Calculated properties

Calculations on Ge2SnCl4F4 (C2/m) with MACE-MPA-0 (machine-learned potential) (remark: doubtful: it includes the strain energy of another functional's geometry) yield an alloy formation enthalpy from the C2/m parent compounds Ge2SnF8 and Ge2SnCl8 of -15.69 meV per atom. With rev-vdW-DF2, we obtain for Ge2SnCl7F (Cm) an alloy formation enthalpy from the C2/m parent compounds Ge2SnF8 and Ge2SnCl8 of 11.51 meV per atom. Calculations on Ge2SnClF7 (Cm) with vdW-DF-cx yield an alloy formation enthalpy from the C2/m parent compounds Ge2SnF8 and Ge2SnCl8 of 25.33 meV per atom.